compound & functional & remark & reaction barrier measured from the adsorbed reactant [eV] \\
\hline
C2H5* fragmentation step giving CH3* + CH2* on an Ru(0001) slab & optB88-vdW//rev-vdW-DF2 & the same calculation in rev-vdW-DF2 missed its lab check & 0.99 \\
conversion of *cyclo[C(CH2CH3)(O)CHCHCHCH] to *EtCp and *O on the (110) facet of Mo & RPBE//rev-vdW-DF2 & - & 0.28 \\